{"formula": "TaTiN2 (tantalum titanium nitride)", "sg": "Pmm2", "xc": "LDA", "remark": "doubtful: it includes the strain energy of another functional's geometry", "E − E(Imm2 order, 62% unlike pairs) [meV/atom]": 16.47}
{"formula": "Ta2CN", "sg": "Imm2", "case": "Imm2 order with 75% unlike pairs", "xc": "MACE-MPA-0 (machine-learned potential)", "E − E(Imm2 order, 62% unlike pairs) [meV/atom]": 19.52}